With the removal of an element (r2SCAN+U, with a rival that only a learned potential relaxed), in part estimated by learned potentials, we obtain for LiFePO4 in Cmcm an energy above the convex hull of competing phases for the host emptied of all lithium of -23 meV atom⁻¹ and a hull distance of the fully Li-depleted structure of -23 meV atom⁻¹.